Calculated properties

Within scalar-relativistic r²SCAN, an isolated pair of neutral Sb and Ba atoms (lowest electronic state found) is found to have an energy of the highest occupied orbital at an internuclear distance of 0.35 Å of -2.96 eV, an energy of the highest occupied orbital at an internuclear distance of 0.4 Å of -3.25 eV, an energy of the highest occupied orbital at an internuclear distance of 0.45 Å of -3.30 eV, an energy of the highest occupied orbital at an internuclear distance of 0.5 Å of -5.70 eV, an energy of the highest occupied orbital at an internuclear distance of 0.6 Å of -5.12 eV and an energy of the highest occupied orbital at an internuclear distance of 0.7 Å of -4.40 eV.
a two-atom system of uncharged Cr and Lu in free space (lowest electronic state found) was studied in scalar-relativistic r²SCAN, where its energy of the highest occupied orbital at an internuclear distance of 0.3 Å equals -4.42 eV, its energy of the highest occupied orbital at an internuclear distance of 0.35 Å equals -5.37 eV, its energy of the highest occupied orbital at an internuclear distance of 0.4 Å equals -5.83 eV, its energy of the highest occupied orbital at an internuclear distance of 0.45 Å equals -5.84 eV, its energy of the highest occupied orbital at an internuclear distance of 0.5 Å equals -5.41 eV and its energy of the highest occupied orbital at an internuclear distance of 0.6 Å equals -4.61 eV.